At the DFT-r2SCAN level, Mg3Zr5 (Cmmm) shows an average volume per atom of 22.4 Å³/atom.